Computed values

Task: estimate the DFT (r2SCAN) result for CsRb2At3 (space group P-3m1) (+1% biaxial strain in the (0001) plane, other dimensions held).
Answer: wavenumber of the lowest-lying optical phonon at the Brillouin zone centre (negative if imaginary) 28.74 cm-1, mean electronic dielectric constant ε∞ 2.858, direction-averaged n(0) 1.690 and optical birefringence (extraordinary minus ordinary) 0.002

Q: What does DFT (r2SCAN) give for Ni3AgN (space group Pm-3m, cubic) (under biaxial strain of +3% in the (001) plane)?
A: The wavenumber of the lowest-lying optical phonon at the Brillouin zone centre (negative if imaginary) is 135.2 cm-1.

Task: estimate the DFT (PBEsol) result for Mg2CdZnO4 (space group P-4m2, tetragonal) (external pressure of 6 GPa).
Answer: wavenumber of the lowest-lying optical phonon at the Brillouin zone centre (negative if imaginary) 69.50 cm-1, lattice thermal conductivity at 300 K, averaged over x, y and z 17.59 W/(m·K), κ_lat ⊥ c at 300 K 22.65 W/(m·K), c-axis component of the lattice thermal conductivity tensor at 300 K 7.470 W/(m·K) and average κL at 300 K (isotopically pure) 18.54 W/(m·K)

Task: estimate the hybrid DFT (HSE06) result for Ta4NiCo (space group I422, tetragonal) (uniaxial strain ε = +1% along [001]).
Answer: wavenumber of the lowest-lying optical phonon at the Brillouin zone centre (negative if imaginary) -39.05 cm-1

Task: estimate the B3LYP result for chalcopyrite AgInS2 (space group I-42d, tetragonal) ([100]–[001] shear strain: +1.5%).
Answer: wavenumber of the lowest-lying optical phonon at the Brillouin zone centre (negative if imaginary) 41.89 cm-1

Task: estimate the DFT (r2SCAN) result for BiCuOS (space group P4/nmm, tetragonal).
Answer: wavenumber of the lowest-lying optical phonon at the Brillouin zone centre (negative if imaginary) 42.14 cm-1

Task: estimate the DFT (PBEsol) result for baddeleyite-type NbNO (under biaxial strain of +0.5% in the (010) plane).
Answer: wavenumber of the lowest-lying optical phonon at the Brillouin zone centre (negative if imaginary) 155.6 cm-1, mean electronic dielectric constant ε∞ 10.63 and direction-averaged n(0) 3.261

Q: What does DFT (PBEsol) give for BaCa2O3 (space group Immm, orthorhombic)?
A: The wavenumber of the lowest-lying optical phonon at the Brillouin zone centre (negative if imaginary) is -107.9 cm-1, the mean electronic dielectric constant ε∞ is 4.064 and the direction-averaged n(0) is 2.016.